PdGeBi(001) surface in C2/m (15.0-Å-thick slab) was studied in GGA-PBEsol, where its surface energy equals 0.66 J/m².
The (110) surface of Fe5Al4Si in P4/mmm (8.0 Å film) was studied in r²SCAN, where its surface energy equals 1.93 J/m².